Simulation summary

crystal  case  method  remark  relative decrease in lattice thermal conductivity κL at 300 K [%]  300 K thermal resistivity rise due to defects [m K/kW]
tetragonal germanium dioxide  interstitial hydrogen (Hᵢ), direction-averaged, q = +1, n_def = 1e20 cm⁻³, carrier-phonon scattering not included  r2SCAN + T-matrix and Boltzmann transport  this method missed its lab check on dopants that give free carriers; the defect's scattering is probably a little low  8.3  1.7